{"compound": "ZrTi2V2N5", "space_group": "I4/mmm", "system": "(110) surface, 6.4 Å film", "method": "DFT-HSE06", "remark": "doubtful", "work function [eV]": 2.58}
{"compound": "Nb1 Si1 Ti1 (10-10)", "space_group": "P-62m, no. 189", "system": "t_film = 11.7 Å", "method": "DFT-r2SCAN", "work function [eV]": 4.07}
{"compound": "Mo3 W4 (11-20)", "space_group": "R3m, no. 160", "system": "t_film = 4.4 Å", "method": "DFT-HSE06", "work function [eV]": 4.57}
{"compound": "Au1 Bi1 Cu1 In1 (11-20)", "space_group": "P3m1, no. 156", "system": "t_film = 4.3 Å", "method": "MS-PBEl", "work function [eV]": 4.36}
{"compound": "Cu1 Ga1 Zn3 (010)", "space_group": "Cmcm, no. 63", "system": "t_film = 23.0 Å", "method": "DFT (LDA)", "work function [eV]": 3.96}
{"compound": "C1 Sn2 Y4 (100)", "space_group": "I4/mmm, no. 139", "system": "t_film = 11.8 Å", "method": "DFT-r2SCAN", "work function [eV]": 3.30}
{"compound": "Ti3Ni3GeSi2", "system": "(10-10) film, about 10 Å thick (on the ordered crystal's own axes), with Pb for the outermost Si", "method": "optB88-vdW", "work function [eV]": 3.73}
{"compound": "Ti6C3N2", "space_group": "C2/m", "system": "(110) surface, 8.7 Å film", "method": "SG4", "work function [eV]": 2.71}
{"compound": "CrSnO4", "space_group": "I-4m2", "system": "(100) surface, 3.8 Å film", "method": "DFT-PBEsol", "work function [eV]": 5.77}
{"compound": "ZrTiSi", "system": "(001) film, about 7 Å thick (on the ordered crystal's own axes), with V for the outermost Zr", "method": "MS-PBEl", "remark": "doubtful", "work function [eV]": 3.97}
{"compound": "NbVB", "space_group": "I4/mmm", "system": "(100) surface, 6.6 Å film", "method": "DFT-HSE06", "work function [eV]": 3.71}
{"compound": "Al1 Cu1 (010)", "space_group": "P21/m, no. 11", "system": "t_film = 11.9 Å", "method": "MS-PBEl", "work function [eV]": 4.58}
{"compound": "Al3 Hf2 Ir1 (10-10)", "space_group": "P63/mmc, no. 194", "system": "t_film = 4.5 Å", "method": "DFT-PBEsol", "work function [eV]": 3.81}
{"compound": "Al1 Nb1 Ti1 W1 (110)", "space_group": "P4mm, no. 99", "system": "t_film = 4.6 Å", "method": "rev-vdW-DF2", "work function [eV]": 4.84}
{"compound": "Mn1 Rh1 Te1 (110)", "space_group": "F-43m, no. 216", "system": "t_film = 8.6 Å", "method": "WC", "work function [eV]": 4.22}
{"compound": "RuNi", "space_group": "P3m1", "system": "(11-20) surface, 3.9 Å film", "method": "DFT-r2SCAN", "work function [eV]": 4.19}
{"compound": "Au3 Cu1 Hf2", "system": "slab cut parallel to the (110) plane, t ≈ 7 Å, outermost Au atoms replaced with Hg", "method": "DFT-PBEsol", "work function [eV]": 4.40}
{"compound": "CaPtSiGe2", "space_group": "I4mm", "system": "(100) surface, 17.4 Å film", "method": "DFT (LDA)", "work function [eV]": 4.14}
{"compound": "Ir1 Li2 Si3 (10-10)", "space_group": "P63/mmc, no. 194", "system": "t_film = 4.3 Å", "method": "DFT-r2SCAN", "work function [eV]": 4.06}
{"compound": "MoN2", "space_group": "P-6m2", "system": "(11-20) surface, 5.8 Å film", "method": "vdW-DF3-opt1", "work function [eV]": 3.86}
{"compound": "Co3Ga2Al2", "space_group": "R-3m", "system": "(0001) surface, 12.8 Å film", "method": "BEEF-vdW", "work function [eV]": 4.93}
{"compound": "Ca3 In2 Mg3 (10-10)", "space_group": "P-62m, no. 189", "system": "t_film = 13.9 Å", "method": "DFT-r2SCAN", "work function [eV]": 3.21}
{"compound": "Cr4 V5 Zn1 (101)", "space_group": "P4/mmm, no. 123", "system": "t_film = 11.4 Å", "method": "DFT-PBEsol", "work function [eV]": 3.94}
{"compound": "Mo1 Ni2", "system": "slab cut parallel to the (001) plane, t ≈ 11 Å, outermost Ni atoms replaced with Pt", "method": "SG4", "work function [eV]": 4.66}